Computed values

Calculations on cubic boron arsenide (F4̄3m) (in tension along [110], other stresses relaxed) with DFT-PBEsol yield a tensile stress (true) at 30% extension of 31.6 GPa. With r2SCAN with HSE06 band edges, we obtain for Li on Ga's site in CuAu-ordered GaAlAs2 (P-4m2) (an ordered alloy, with the pure elements as reservoirs) (remark: not checked against measurements) a formation energy ΔE_f with the Fermi level at the center of the bandgap of 0.77 eV and an equilibrium charge state for a mid-gap Fermi level of -2 e. Calculations on O on S's site in free-standing monolayer GeS (puckered) with DFT-HSE06 (remark: a lower bound, as the guest's own compounds aren't counted; not checked against measurements) yield a neutral dopant formation energy in Ge-rich conditions with O₂(g) as the O reference of -1.72 eV and a neutral dopant formation energy in S-rich conditions with O₂(g) as the O reference of -1.28 eV. With ωB97M-V//ωB97X-D3(BJ), we obtain for gaseous LaBr⁻ (anion of: lanthanum monobromide) a spin multiplicity of the ground state of 2.